RbSr3Br7 [C2/m] by r²SCAN+rVV10 → electron effective mass along [10−1] 0.34 m_e, electron mass transverse to that direction 0.39 m_e
potassium calcium praseodymium chloride KCaPrCl6 [P-31c, No. 163] by r²SCAN+rVV10 → electron mass m* in the basal (ab) plane 3.1 m_e, electron effective mass along c 8.5 m_e